DFT results

formula & space group & method & valence-band separation E_v1 − E_v2 within the VBM spin channel [eV] \\
\hline
GdCsPo2 & No. 166 & r2SCAN+rVV10 & 0.00 \\